r2SCAN meta-GGA run on β-trisilicon tetranitride, Ge substitutional on Si neighboring an interstitial H atom, charge +1 finished: N Bader charge averaged over 2 atoms located 2.9 Å from the center of the defect = -2.33 e, Bader effective charge of an individual N atom at a distance of 3.3 Å from the defect center = -2.33 e, Si Bader charge averaged over 2 atoms located 3.3 Å from the center of the defect = 3.11 e, Bader effective charge of an individual Si atom at a distance of 3.6 Å from the defect center = 3.12 e, Bader effective charge of an individual N atom at a distance of 3.7 Å from the defect center = -2.33 e